Calculated properties

With r²SCAN+U, we obtain for LiMn2F6 in Pc a density of 3.57 g/cm³.
With r²SCAN+rVV10, we obtain for HgO in P42/ncm a density of 10.06 g/cm³, an energy above competing phases of 50 meV/atom and a cohesive energy of 2.19 eV/atom. In experiments on HgO (Pnma), the density is 11.14 g/cm³ (293 K, red form) and the cohesive energy is 401.32 kJ/mol, or 2.0797 eV per atom (298 K).
Calculations on Co2PoI5 in P1 with r²SCAN+rVV10 yield a density of 6.51 g/cm³ and a cohesive energy of 2.59 eV/atom.
With r2SCAN, we obtain for Na4Bi2O5 in P-3m1 a density of 5.26 g/cm³, an energy above competing phases of 155 meV/atom and a cohesive energy of 3.48 eV/atom.
Calculations on Sr2OsSbO6 in P21/c with r2SCAN yield a density of 6.96 g/cm³, an energy above competing phases of 175 meV/atom and a cohesive energy of 5.15 eV/atom.
Calculations on PbSn3O8 in Pmmm with r²SCAN+rVV10 yield a density of 7.67 g/cm³ and a cohesive energy of 4.73 eV/atom.
Calculations on ordered Te3BrCl in P-1 with r²SCAN+D4 yield a density of 4.67 g/cm³ and an energy above competing phases of 44 meV/atom.
Calculations on Y12Pd2Cd3 in I4/mmm with r2SCAN yield a density of 5.58 g/cm³, an energy above competing phases of 43 meV/atom, a cohesive energy of 3.92 eV/atom and a states at Fermi level of 0.73 per eV per atom.
Calculations on KCuP in P63/mmc with r2SCAN yield a density of 3.28 g/cm³, an energy above competing phases of 92 meV/atom, a cohesive energy of 3.04 eV/atom and a states at Fermi level of 0.65 per eV per atom.
Calculations on Ag2HgO2 in P43212 with r2SCAN yield a density of 9.19 g/cm³, an energy above competing phases of -19 meV/atom and a cohesive energy of 2.65 eV/atom.
Calculations on ScTi3CN3 in Pm-3m with r2SCAN yield a density of 5.02 g/cm³, an energy above competing phases of 14 meV/atom, a cohesive energy of 6.78 eV/atom and a states at Fermi level of 0.31 per eV per atom.
Calculations on stannous chlorofluoride (SnClF) in Pnma with r²SCAN+rVV10 yield a density of 4.35 g/cm³, an energy above competing phases of -5 meV/atom and a cohesive energy of 3.74 eV/atom.
Calculations on Mn6PtGe in I422 with r2SCAN yield a density of 8.59 g/cm³, an energy above competing phases of 39 meV/atom, a cohesive energy of 3.89 eV/atom and a states at Fermi level of 0.65 per eV per atom.
With r2SCAN, we obtain for Na2MgAlF7 in Imma a density of 2.99 g/cm³, an energy above competing phases of -4 meV/atom and a cohesive energy of 4.82 eV/atom. When Na2MgAlF7 (Imma) is measured, the density is 2.97 g/cm³ (weberite, calculated from unit cell, X-ray cell).
Calculations on W6Co16Si7 in Fm-3m with r2SCAN yield a density of 11.20 g/cm³ and a cohesive energy of 5.58 eV/atom.
With r2SCAN, we obtain for barium tetraborate (BaB4O7) in C2 a density of 4.54 g/cm³, an energy above competing phases of 6 meV/atom and a cohesive energy of 6.69 eV/atom. In the lab, BaB4O7 (monoclinic, P21/c) shows a density of 3.57 g/cm³ (single crystal).